DFT results

Ca8Ir2Cu in Cm was studied in r²SCAN, where its occupation n_5d per Ir atom equals 8.9, its mean energy of the filled iridium 5d states measured from the Fermi level equals -1.93 eV, its occupation n_3d per Cu atom equals 9.9 and its mean energy of the filled copper 3d states measured from the Fermi level equals -2.66 eV.
Within r2SCAN+U, YbVO3 in P-1 is found to have an electronic density of states at the Fermi level N(EF) of 0.62 per eV per atom.
Within r2SCAN+U, Mn3Cr(PO4)6 in R3 is found to have a bandgap pressure coefficient αP of 15.7 meV/GPa, a calculated hydrostatic deformation potential of the gap (dE_g/dlnV) of -1.18 eV, a calculated derivative of the smallest direct gap with respect to ln V of -1.21 eV, a volume dependence of the magnetic moment, ∂ln m/∂ln V of 0.39 and a bulk modulus under hydrostatic loading of 75.0 GPa.
Within r²SCAN, Rb3(SeO4)2 in C2 is found to have a calculated smallest direct gap of 1.11 eV.